Compound & Case & Method & Remark & Result \\
\hline
encounter complex for gas-phase conversion of MoOF$_4$ and SiH(CH$_3$)$_3$ into MoH(O)F$_3$ and SiF(CH$_3$)$_3$ by ligand exchange & multiplicity = 1 & ωB97X-D3(BJ) & - & length of the Mo–F bond that is cleaved in the reaction 1.85 Å; Mayer bond order (MBO) of the Mo–F bond cleaved during the reaction 0.86; length of the Si–H bond that is cleaved in the reaction 1.51 Å; Mayer bond order (MBO) of the Si–H bond cleaved during the reaction 0.72; Mo-H bond distance (bond that forms during the reaction) 2.21 Å; MBO of the Mo–H bond that forms in the reaction 0.20 \\
the reaction BO* → B* + O* on Si-terminated tetragonal WSi2(112) & - & harmonic transition-state theory on rev-vdW-DF2 & this method missed its lab check on barriers; an adsorbed atom has sunk below the surface; the surface itself rearranges; a lower path, on which other bonds change too, may exist; the barrier may be too low, as DFT didn't follow the whole path & log10 of the reverse rate coefficient in s⁻¹ per surface site at 300 °C, for unit coverages of the reacting species 1.2 \\
amorphous In-Ga-Zn oxide (In:Ga:Zn = 2:2:1) & O atom (bonded to 3 Ga; 3.83 Å from the defect) at interstitial H (charge -1; as a hydroxyl; nearest metals Zn at 2.3 Å, Ga at 2.4 Å, Ga at 2.4 Å, In at 2.8 Å and In at 2.9 Å) & LAK on r2SCAN geometries & such values missed their lab check; a learned potential made the glass; it may ionize in a larger cell; metals trap two of the electrons, and in HSE06 such forms are almost never as stable as charge +1 & ¹⁷O quadrupole coupling constant (C_Q) 4.29 MHz \\
initially bare Ru(0001), after adsorbing 4.0 Cl per nm² & removal of one surface atom as RuCl3(g), 0.76 nm² cell & RPBE//r2SCAN+rVV10 & not checked against measurements; an upper bound & energy required for removal at the least strongly held site found, any ligands being taken from the surface 6.99 eV \\
N on O's site in amorphous In-Ga-Zn oxide (In:Ga:Zn = 5:1:6) & at an O site originally bonded to In at 1.99 Å, In at 2.19 Å, In at 2.20 Å, In at 2.24 Å & HISS & a learned potential made the glass; not checked against measurements, and a related check on crystals missed; one site in one model & O-vacancy filling reaction energy vs. ½N$_2$ (q$_{empty}$ = 0, q$_{filled}$ = -1, E$_F$ at CBM, favorable below zero) 0.27 eV; O-vacancy filling reaction energy vs. ½N$_2$ (q$_{empty}$ = +2, q$_{filled}$ = -1, E$_F$ at CBM, favorable below zero) -0.33 eV \\
a free-standing (011) film of 5 cation layers cut from polar orthorhombic (Pca21) ZrO2 & polar axis c, bare & LDA on r2SCAN+rVV10 geometries & not checked against measurements & relative energy of the parent bulk polymorph, referenced to bulk monoclinic P21/c 40.1 meV per cation \\
surface reaction ScI$_2$_ads → ScI_ads + I_ads on Al$_3$Sc(111), Al/Sc termination & - & RPBE//rev-vdW-DF2 & this method puts whole depositions too far uphill & ΔE$_{rxn}$ (species adsorbed separately) 0.80 eV \\
BClBr + Cl⁺ dissociation channel of isolated BCl$_2$Br⁺ & - & ωB97M-V//ωB97X-D3(BJ) & not checked against measurements & dissociation energy D_0 7.34 eV \\
CH$_2$OH* → CHOH* + H* on the Si-terminated TaSi$_2$(10-12) surface & - & harmonic transition-state theory on rev-vdW-DF2 & this method missed its lab check on barriers & log10 of the forward rate coefficient in s⁻¹ at 200 °C 2.8; log10 of the forward rate coefficient in s⁻¹ at 300 °C 4.6; log10 of the forward rate coefficient in s⁻¹ at 400 °C 6.0 \\
gas-phase reaction SiF(OH)3 → Si(OH)3 + F & - & a collision-limit estimate on r2SCAN-D4//PBE0-D3(BJ) & not checked against measurements & maximum possible log10 k∞ at 200 °C, k∞ in s⁻¹ -56.0; maximum possible log10 k∞ at 300 °C, k∞ in s⁻¹ -43.3; maximum possible log10 k∞ at 400 °C, k∞ in s⁻¹ -34.3 \\
GaN(0001) with a mixed termination of 75% Ga–OH and 25% Ga–H$_2$O, after F replaces 1.0 × 10¹⁴ OH per cm² & reaction OH(surface) + 1/2 F2(g) → F(surface) + 1/2 O2(g) + 1/2 H2(g), lateral cell area of 1.05 nm² & RPBE//r2SCAN+rVV10 & not checked against measurements; the polar slab has an unscreened field; the starting surface has a lower form & integral reaction energy at this coverage, averaged from zero coverage -0.81 eV \\
bare Ta(110) & ordered monolayer of the phosphonic acid C4H11O3P (R-PO(OH)2 → RPO3H* + ½ H2, R = butyl), 3.72 molecules per nm², 2 per cell & rev-vdW-DF2 & - & tail gauche bond count 0 per cell; average number of molecule–surface bonds 3 per molecule; average O–Ta bond length (molecule–surface) 2.25 Å \\
clean (001) surface of C54-type TiSi$_2$ & tricarbonyl(trimethylenemethane)ruthenium adsorbed, lateral cell area: 1.57 nm² & rev-vdW-DF2//r2SCAN+rVV10 & not checked against measurements; the slab has a lower form & adsorption energy for molecular (undissociated) adsorption, negative if favourable -2.72 eV \\
4H-carborundum & C self-interstitial adjacent to a Si-on-C antisite, 4H polytype, charge 0, C1 symmetry, local vibrational mode: the highest of 3, mainly a stretch of C-C & r²SCAN & - & ¹²C→¹³C isotope shift of the harmonic frequency for the defect's C atom -29.9 cm⁻¹; change in harmonic wavenumber when one carbon-12 atom 1.48 Å from the defect's carbon is replaced by carbon-13 -14.8 cm⁻¹ \\
Ir(111)-(2×2) with 0.25 ML of O in fcc sites & C atom (bonded to 3 C and Pt) of intact adsorbed Pt(MeCp)Me3, surface coverage 0.98 nm⁻² & RPBE ΔSCF on r2SCAN+rVV10 geometries & not checked against measurements & core-level C 1s binding-energy shift (relative to C bonded to 3 C and Pt in gaseous Pt(MeCp)Me3, after adding the adsorbate-free surface's work function) -0.24 eV \\
a shorted capacitor of polar (Pca21) Hf0.5Zr0.5O2 (001) between B-ended TiB2(0001) electrodes & 8 cation planes thick, ordered alloy, AlB2-type TiB2 strained to fit the film, abrupt single-domain model, polarization counted from cubic fluorite & PBEsol on r2SCAN+rVV10 geometries & not checked against measurements & electric field across the film thickness (negative when opposing the polarisation) 3.3 MV/cm \\